Simulation summary

We ran LC-ωPBE-D3(BJ)/SMD//B3LYP-D4 with no outer waters on the reaction [Ge(OH)$_6$]²⁻ + C$_6$H$_6$O$_3$ ⇌ [Ge(C$_6$H$_5$O$_3$)(OH)$_5$]²⁻ + H$_2$O in aqueous solution (ligand, in any protonation state: maltolate) (remark: not checked against measurements, and ωB97M-V/SMD's mean absolute error on binding constants is 9.3 log units) and found that its decadic logarithm of K$_{eq}$ at 25 °C is 1.4.
When the complexation of aqueous Mo(OH)$_4$(H$_2$O)$_2$ by C$_2$H$_5$NO$_2$ to form Mo(C$_2$H$_4$NO$_2$)(OH)$_3$(H$_2$O) plus 2 H$_2$O (ligand, in any protonation state: glycinate) is calculated with PBE0-D3(BJ)/SMD//B3LYP-D4 with 12 explicit outer waters (remark: not checked against measurements, and ωB97M-V/SMD's mean absolute error on binding constants is 2.5 log units), the decadic logarithm of K$_{eq}$ at 25 °C is 5.1.
We ran PBE0-D3(BJ)/SMD//B3LYP-D4 with 12 explicit outer waters on the aqueous equilibrium [TaO(OH)4(H2O)]⁻ + C9H7NO ⇌ [TaO(C9H6NO)(OH)3]⁻ + 2 H2O (ligand, in any protonation state: 8-hydroxyquinolinate) (remark: not checked against measurements, and ωB97M-V/SMD's mean absolute error on binding constants is 2.5 log units) and found that its decadic logarithm of K$_{eq}$ at 25 °C is 10.9.
We ran r2SCAN-D4/SMD//B3LYP-D4 with 12 explicit outer waters on the equilibrium [MoO$_3$(OH)]⁻ + C$_6$H$_6$O$_3$ ⇌ [MoO$_3$(C$_6$H$_5$O$_3$)(H$_2$O)]⁻ in aqueous solution (ligand, in any protonation state: maltolate) (remark: not checked against measurements, and ωB97M-V/SMD's mean absolute error on binding constants is 2.5 log units) and found that its decadic logarithm of K$_{eq}$ at 25 °C is 2.8.
We ran PBE0-D3(BJ)/SMD//B3LYP-D4 with 12 explicit outer waters on the complexation of aqueous Mo(OH)$_4$(H$_2$O)$_2$ by C$_6$H$_6$O$_2$ to form Mo(C$_6$H$_4$O$_2$)(OH)$_2$(H$_2$O)$_2$ plus 2 H$_2$O (ligand, in any protonation state: catecholate) (remark: not checked against measurements, and ωB97M-V/SMD's mean absolute error on binding constants is 2.5 log units) and found that its decadic logarithm of K$_{eq}$ at 25 °C is 9.3.
We ran PBE0-D3(BJ)/SMD//B3LYP-D4 with no outer waters on the aqueous equilibrium [Zr(OH)4(H2O)2] + C6H13NO4 ⇌ [Zr(C6H10NO4)(OH)(H2O)2] + 3 H2O (ligand, in any protonation state: bicinate) (remark: not checked against measurements, and ωB97M-V/SMD's mean absolute error on binding constants is 9.3 log units) and found that its decadic logarithm of K$_{eq}$ at 25 °C is 8.3.
When the complexation of aqueous Sn(C$_6$H$_4$O$_2$)(OH)$_2$(H$_2$O)$_2$ by C$_6$H$_6$O$_2$ to form Sn(C$_6$H$_4$O$_2$)$_2$(H$_2$O)$_2$ plus 2 H$_2$O (ligand, in any protonation state: catecholate) is calculated with ωB97M-V/SMD//B3LYP-D4 with no outer waters (remark: not checked against measurements, and ωB97M-V/SMD's mean absolute error on binding constants is 9.3 log units), the decadic logarithm of K$_{eq}$ at 25 °C is 1.4 and the standard free energy of reaction (ΔG°_r, 25 °C) is -8.1 kJ mol⁻¹.
We ran ωB97M-V/SMD//B3LYP-D4 with 12 explicit outer waters plus a DLPNO-CCSD(T) correction found without them on the aqueous equilibrium [HfF3(OH)(H2O)2] + HF + H2O ⇌ [HfF4(H2O)4] (remark: not checked against measurements, and ωB97M-V/SMD's mean absolute error on binding constants is 2.5 log units) and found that its decadic logarithm of K$_{eq}$ at 25 °C is 4.0.
We ran PBE0-D3(BJ)/SMD//B3LYP-D4 with no outer waters on the reaction [Ge(OH)$_6$]²⁻ + C$_2$H$_4$O$_3$ ⇌ [Ge(C$_2$H$_2$O$_3$)(OH)$_4$]²⁻ + 2 H$_2$O in aqueous solution (ligand, in any protonation state: glycolate) (remark: not checked against measurements, and ωB97M-V/SMD's mean absolute error on binding constants is 9.3 log units) and found that its decadic logarithm of K$_{eq}$ at 25 °C is 15.8.
We ran ωB97M-V/SMD//B3LYP-D4 with 12 explicit outer waters on the aqueous complexation of [Hf(OH)$_2$(H$_2$O)$_6$]²⁺ by C$_9$H$_7$NO yielding [Hf(C$_9$H$_6$NO)(OH)(H$_2$O)$_5$]²⁺ + 2 H$_2$O (ligand, in any protonation state: 8-hydroxyquinolinate) (remark: not checked against measurements, and ωB97M-V/SMD's mean absolute error on binding constants is 2.5 log units) and found that its decadic logarithm of K$_{eq}$ at 25 °C is 10.4 and its standard free energy of reaction (ΔG°_r, 25 °C) is -59.4 kJ mol⁻¹.
When the aqueous-phase addition reaction [MoO$_2$(C$_2$O$_4$)$_2$]²⁻ + C$_2$H$_2$O$_4$ → [MoO$_2$(C$_2$HO$_4$)$_2$(C$_2$O$_4$)]²⁻ (ligand, in any protonation state: oxalate) is calculated with PBE0-D3(BJ)/SMD//B3LYP-D4 with no outer waters (remark: not checked against measurements, and ωB97M-V/SMD's mean absolute error on binding constants is 9.3 log units), the decadic logarithm of K$_{eq}$ at 25 °C is -4.6.
When the ligand-exchange equilibrium [Ti(OH)$_4$(H$_2$O)$_2$] + NH$_3$ ⇌ [Ti(NH$_3$)(OH)$_4$(H$_2$O)] + H$_2$O in water is calculated with ωB97M-V/C-PCM//B3LYP-D4 with no outer waters (remark: not checked against measurements, and ωB97M-V/SMD's mean absolute error on binding constants is 9.3 log units), the decadic logarithm of K$_{eq}$ at 25 °C is 2.0.
We ran PBE0-D3(BJ)/SMD//B3LYP-D4 with no outer waters on the ligand-exchange equilibrium [Sb(OH)$_3$] + H$_4$SiO$_4$ ⇌ [Sb(H$_3$SiO$_4$)(OH)$_2$] + H$_2$O in water (ligand, in any protonation state: silicate) (remark: not checked against measurements, and ωB97M-V/SMD's mean absolute error on binding constants is 9.3 log units) and found that its decadic logarithm of K$_{eq}$ at 25 °C is 0.4.